Simulation summary

Formula	Space group	System	Theory	Work function Φ [eV]
(10-10)-oriented ScRuGe surface	No. 189	Sc termination above Ge	DFT (r2SCAN)	3.95
La2C3	I-43d	(100) surface, ending in half a plane of C over La2C	DFT (r2SCAN)	2.41
(001)-oriented Y2BiO2 surface	No. 139	Y termination above 2 O	DFT (r2SCAN)	3.99
(10-1)-oriented Mo3S4 surface	No. 2	2 S termination above Mo	DFT (r2SCAN)	4.86
(111)-oriented C15 LuFe2 surface	-	Lu termination above 3 Fe	DFT (r2SCAN)	2.68
(10-10)-oriented Ca2RhAl3 surface	No. 194	Ca2Al termination above 2 Al	DFT (r2SCAN)	2.90
(11-21)-oriented NbCrSi surface	No. 189	CrSi termination above Nb	DFT (r2SCAN)	4.47
(111)-oriented HoCu4In surface	No. 216	Ho termination above Cu	DFT (r2SCAN)	3.05
(100)-oriented ScMg2Ag surface	No. 216	ScMg termination above MgAg	DFT (r2SCAN)	3.40
(111)-oriented Heusler Co2MnGa surface	No. 225	Co termination above Ga	DFT (r2SCAN)	4.10
(111)-oriented BaIrP surface	No. 198	Ir termination above 3 P	DFT (r2SCAN)	3.59
(100)-oriented Sr2Au3InGe4 surface	No. 115	SrAu2Ge2 termination above SrAuInGe2	DFT (r2SCAN)	3.91
(10-11)-oriented Ti5C4N surface	No. 166	Ti termination above C, Ti, C, Ti, C, Ti and C	DFT (r2SCAN)	3.51
Ni2AuSn4	R-3m	(10-11) surface, ending in Sn over Sn and Ni	DFT (r2SCAN)	4.49
(001)-oriented BaCaSn3 surface	No. 64	2 Ba termination above BaSn	DFT (r2SCAN)	2.17
(112)-oriented delta-germanium(IV) sulfide surface	-	0.5 S (out of 5 S) termination above Ge, 4.5 S (out of 5 S) and 3 S	r2SCAN+rVV10	6.32
(111)-oriented UCr2Al20 surface	No. 227	3 Al termination above 3 Al and 6 Al	DFT (r2SCAN)	4.40
(110)-oriented Heusler Pd2HfAl surface	-	Pd2HfAl termination above Pd2HfAl	DFT (r2SCAN)	4.15
(110)-oriented TbMgSn surface	No. 139	Mg termination above TbSn	DFT (r2SCAN)	3.61
(001)-oriented Hf3NiSb7 surface	No. 62	Sb termination above HfNiSb, Sb and Sb	DFT (r2SCAN)	4.59
(100)-oriented Sr4Zn3Al surface	No. 25	Sr2ZnAl termination above Sr2Zn2	DFT (r2SCAN)	2.76
(100)-oriented CsCl-type ScIr surface	-	half a layer of Sc termination above Ir	DFT (r2SCAN)	2.48
(100)-oriented Zr4GeP surface	No. 124	half a layer of P termination above Zr	DFT (r2SCAN)	3.85
(001)-oriented Ba5Au2In surface	No. 140	half a layer of In termination above 2 Ba	DFT (r2SCAN)	2.97
PtB	P-3m1	(01-11) surface, ending in B over Pt	DFT (r2SCAN)	5.05
(100)-oriented thiospinel copper thiochromite surface	-	Cr2S4 termination above Cu	DFT (r2SCAN)	5.79
Au3In	Pmmn	(010) surface, ending in 2 Au over AuIn	DFT (r2SCAN)	5.15
(101)-oriented FePd2 surface	No. 139	half a layer of Fe termination above Pd	DFT (r2SCAN)	4.40
Mn7ZnN2	P4/mmm	(001) surface, ending in Mn2N over 2 Mn	DFT (r2SCAN)	3.62
Mg2PtSi	P63/mmc	(10-10) surface, ending in Mg2Pt over Mg2Pt	DFT (r2SCAN)	3.64
TiS (titanium(II) sulfide)	No. 194	(0001) face, half a layer of S termination above Ti	DFT (r2SCAN)	4.98
(111)-oriented Nb6RhPd surface	No. 200	Pd termination above 3 Nb	DFT (r2SCAN)	3.80